DFT results

crystal, space group, method, result
Al6O3(PO4)4, C2, r²SCAN, magnetic moment per atom 0.00 Bohr magnetons per atom
orthorhombic BeNa2F4, Cmcm, r²SCAN, formation enthalpy -3.24 eV/atom
BaSnGe, P21/c, r²SCAN, mass per unit volume 5.37 g/cm^3; decomposition energy ΔEd (compound minus competing phases) 42 meV/atom; cohesive energy (E_coh) 3.66 eV/atom
tetragonal TiAlN2, P4/nmm, r²SCAN+rVV10, formation enthalpy -1.71 eV/atom
tetragonal Y2SrH4O2, I4/mmm, r²SCAN, mass per unit volume 3.96 g/cm^3; decomposition energy ΔEd (compound minus competing phases) 55 meV/atom; cohesive energy (E_coh) 4.62 eV/atom
hexagonal Ti4GeN3, P63/mmc, "r²SCAN+rVV10, with independent particles", optical constant k of the film at 193 nm 2.06; refractive index n of the film at 193 nm 2.13
HgCd7Te8, F-43m, r²SCAN+rVV10, atomic volume 34.6 A^3/atom
orthorhombic BeP, Pbca, r²SCANh, magnetic moment per atom 0.00 Bohr magnetons per atom